Simulation summary

When H2 adsorbed on a full inhibitor layer of ethanethiol (bound by EtSH → C2H5S* + ½ H2; 6.1 per nm²) on bare W(110) (1.48 nm² cell) is calculated with rev-vdW-DF2//r2SCAN+rVV10 (remark: r2SCAN+rVV10 missed its lab check on layers' densities and losses), the molecular adsorption energy (negative if bound) is -0.04 eV.
We ran r2SCAN+rVV10 on MoCl5 adsorbed on Cl-covered α-cristobalite SiO2(101) (Cl coverage 4.9 nm⁻²) (A = 1.63 nm² per cell) and found that its change in the cell's dipole moment on adsorption (positive if its positive end points outward) is 0.19 e Å, its zero-point correction to the adsorption energy is 0.02 eV and its harmonic entropy of adsorption (250 °C, 1 bar) is -172 J/(mol K).
We ran transition-state theory on optB88-vdW//r2SCAN+rVV10 on H2O adsorbed on a full inhibitor layer of 1-hexyne (bound by BuCCH + OH* → C6H9* + H2O; 5.0 per nm²) on amorphous HfO2 with 6.7 OH/nm² (A = 1.19 nm² per cell) (remark: r2SCAN+rVV10 missed its lab check on layers' densities and losses; one patch of a glass that a learned potential made; the reference surface relaxed to a lower form) and found that its Arrhenius activation energy of molecular desorption (250 °C) is 0.79 eV, its log10 of the rate constant of molecular desorption in s⁻¹ (150 °C) is 7.3, its log10 of the rate constant of molecular desorption in s⁻¹ (250 °C) is 9.1, its log10 of the rate constant of molecular desorption in s⁻¹ (350 °C) is 10.3 and its log10 of the rate constant of molecular desorption in s⁻¹ (450 °C) is 11.1.
When the reaction Si(nPr)(OMe)3 → Si(nPr)(OMe)2* + OMe* (Si(nPr)(OMe)3 = trimethoxy(propyl)silane) on pristine Co(0001) (A = 1.47 nm² per cell) is calculated with r2SCAN+rVV10, the Si-O distance at the transition state (a bond that the reaction breaks) is 2.23 Å and the lower bound on the transition state's imaginary frequency is 133 cm-1.
We ran r2SCAN+rVV10 on H2 adsorbed on a full inhibitor layer of trimethoxy(phenyl)silane (bound by SiPh(OMe)3 → SiC8H11O2* + CH3O*; 1.1 per nm²) on clean (100)-oriented TiN surface (A = 1.78 nm² per cell) (remark: this method missed its lab check on layers' densities and losses) and found that its molecular adsorption energy (negative if bound) is -0.17 eV.
We ran RPBE//r2SCAN+rVV10 on the reaction CoCp(CO)2 → Co(CO)2* + C5H5* (CoCp(CO)2 = dicarbonyl(cyclopentadienyl)cobalt) on pristine Cu(111) (A = 0.88 nm² per cell) (remark: not checked against measurements; its electronic state is in doubt; the path was followed in a higher electronic state) and found that its reaction energy (from the separated reactants to the adsorbed products) is 1.11 eV.
When the reaction Hf(NMe2)4 → C8H23HfN4* + H* (by C-H scission, on the surface's metal atoms; Hf(NMe2)4 = tetrakis(dimethylamido)hafnium) at a full inhibitor layer of ethanol (bound by EtOH → C2H5O* + ½ H2; 7.8 per nm²) on bare cubic TaN(100), distorted (1.54 nm² cell) is calculated with rev-vdW-DF2//r2SCAN+rVV10 (remark: not checked against measurements; from a constrained structure, not a true saddle; its electronic state is in doubt; the ideal slab's distortion is peculiar to this cell), the transition-state energy (relative to the separated reactants) is 4.63 eV, the activation barrier (from the adsorbed state) is 5.13 eV and the shift of the transition-state energy by the inhibitor (inhibited less uninhibited surface, each at its best site) is 7.46 eV.
We ran transition-state theory on optB88-vdW//r2SCAN+rVV10 on tricarbonyl(trimethylenemethane)ruthenium adsorbed on a full inhibitor layer of aniline (bound by aniline → C6H6N* + ½ H2; 4.0 per nm²) on (2×2)-O/Ru(0001) with 1/4 ML of O at hcp sites (A = 1.76 nm² per cell) (remark: not checked against measurements; with estimated vibrations) and found that its log10 of the rate constant of molecular desorption in s⁻¹ (150 °C) is 11.3 and its log10 of the rate constant of molecular desorption in s⁻¹ (250 °C) is 12.6.
We ran rev-vdW-DF2//r2SCAN+rVV10 on the reaction N-H* + Mn(iPr-amd)2 → N-Mn(iPr-amd)* + HiPr-amd (Mn(iPr-amd)2 = bis(N,N'-diisopropylacetamidinato)manganese) on amorphous Si3N4 surface with 4.3 NH2 nm⁻² and 4.3 NH nm⁻² (A = 2.33 nm² per cell) (remark: r2SCAN+rVV10 missed its lab check on barriers; a higher saddle may lie on the way; its edge-sharing tetrahedra may be unusually reactive; one patch of a glass that a learned potential made; the slab has a lower form) and found that its transition-state energy (relative to the separated reactants) is -0.86 eV.
We ran rev-vdW-DF2//r2SCAN+rVV10 on the reaction Ru(dmbd)(CO)3 → RuC9H10O3* (in which the surface's O-H bond parts; Ru(dmbd)(CO)3 = tricarbonyl(2,3-dimethylbutadiene)ruthenium) on wurtzite ZnO(0001) surface hydroxylated with 5.6 OH/nm² at bridging sites (A = 1.08 nm² per cell) (remark: r2SCAN+rVV10 missed its lab check on barriers; the polar slab has an unscreened field) and found that its transition-state energy (relative to the separated reactants) is -0.05 eV.
We ran transition-state theory on optB88-vdW//r2SCAN+rVV10 on the reaction Si(NCO)4 → Si(NCO)3* + NCO* at a full inhibitor layer of butanethiol (bound by BuSH → C4H9S* + ½ H2; 5.9 per nm²), less one molecule per cell, on bare Mo(110) (1.54 nm² cell, gas at 10 Pa) (remark: not checked against measurements; from a constrained structure, not a true saddle; the inhibitors move aside, over an unknown barrier; the top may be a constrained point on the way into the layer; with estimated vibrations) and found that its Arrhenius activation energy of the reaction from the adsorbed state (250 °C) is 1.28 eV, its log10 of the rate constant of the reaction from the adsorbed state in s⁻¹ (250 °C) is -0.2, its log10 of the reverse rate constant in s⁻¹ (250 °C) is 1.6 and its log10 of the forward rate per site in s⁻¹, ignoring the reverse reaction (250 °C) is -7.9.
We ran transition-state theory on rev-vdW-DF2//r2SCAN+rVV10 on the reaction Ru(EtCp)* + H2 → RuH(EtCp)* + H* (with that H on an atom that held the fragment) on hydroxylated monoclinic ZrO2(-111), with 4.5 bridging OH per nm², carrying the product of O-H* + Ru(EtCp)(dmpd) → O-Ru(EtCp)* + Hdmpd (1.33 nm² cell, gas at 10 Pa) (remark: not checked against measurements; a barrierless path may exist; includes a rearrangement of the surface; the adsorbed and transition states count from slightly different forms of the surface; the reference surface relaxed to a lower form; the surface rearranged as it relaxed; with estimated vibrations) and found that its Arrhenius activation energy of the reaction from the adsorbed state (250 °C) is 0.31 eV, its log10 of the rate constant of the reaction from the adsorbed state in s⁻¹ (250 °C) is 9.0 and its log10 of the forward rate per site in s⁻¹, ignoring the reverse reaction (250 °C) is -1.0.
We ran r2SCAN+rVV10 on the reaction Ru(tmm)(CO)3 → Ru(tmm)(CO)2* + CO (Ru(tmm)(CO)3 = tricarbonyl(trimethylenemethane)ruthenium) on OH/H-terminated Si0.5Ge0.5(100) (Si-OH and Ge-H on every dimer, alternating from side to side along the row) (A = 1.22 nm² per cell) (remark: not checked against measurements; one random arrangement of the alloy) and found that its reaction energy (from the separated reactants to the adsorbed products) is 0.63 eV, its reaction energy (from the separated reactants to the separated products) is 0.93 eV and its desorption energy of the gaseous product is 0.30 eV.